We ran HSE06+D3 on monoclinic (C4H4N2)(As4O6)2 (space group C2/m) and found that its calculated bandgap is 4.3 eV.